Calculated properties

chalcopyrite copper indium diselenide by r²SCAN0 → calculated smallest direct gap 1.619 eV; vs lab value: band gap 1.02 eV (chalcopyrite, 300 K)
Mg2SeTe (I-42d), under biaxial strain of -1.5% in the (100) plane by GLLB-SC → calculated smallest direct gap 4.484 eV
Na2In3Br5 (C2/m) by HSE12s → calculated smallest direct gap 2.420 eV
MgAg2TiSe4 (I-4) by TPSSh → calculated smallest direct gap 2.149 eV
Ba4Zr3PbO12 (Im-3m), -0.8% [111] uniaxial strain by DFT (r2SCAN) → calculated smallest direct gap 2.902 eV
Li2TlGaTe4 (I-4) by evGW0@r²SCAN → calculated smallest direct gap 2.154 eV
Sr2CN2BrI (Cm) by evGW@r²SCAN → calculated smallest direct gap 6.995 eV
Rb2LiBi (Cmcm) by DSH → calculated smallest direct gap 1.424 eV
AlBN2 (Pm), under biaxial strain of +2.4% in the (100) plane by r²SCAN+rVV10 → calculated smallest direct gap 3.632 eV
antiperovskite Sr3PbO (Pm-3m) by HISS+SOC (remark: doubtful: the k-points may have missed a band edge, or a crossing of bands) → calculated smallest direct gap 0.160 eV
Na2NbO3F (I4mm) by hybrid DFT (HSE06) → calculated smallest direct gap 4.117 eV
Mg2HgZnTe4 (R3m) by PBE0-1/3 → calculated smallest direct gap 2.496 eV